| compound | space group | system | functional | result |
|---|---|---|---|---|
| Ba2Y2O5 | C2/m | -4.5% uniaxial strain along [100], other dimensions held | r²SCAN | lowest zone-center optical phonon frequency (negative if imaginary) 93.05 cm-1; orientationally averaged electronic relative permittivity ε_r,∞ 3.979; orientationally averaged refractive index in the long-wavelength limit 1.995 |
| SrZrSO₆ | #149 | - | r²SCAN | ε_s 17.1 |